{"formula": "Mg2Ir5B2As", "sg": "P4/mbm, tetragonal", "case": "temperature: 1600", "xc": "PET-MAD", "spread in axial thermal expansivity (largest minus smallest) from 300 to 1600 K, by molecular dynamics with a foundation-model potential [10⁻⁶/K]": 25.7}